Computed values

ωB97X-D3(BJ) gives gaseous Hf(CH2Ph)Cl3 (name: (benzyl)trichlorohafnium) a max. bond angle Cl-Hf-Cl of 111 °.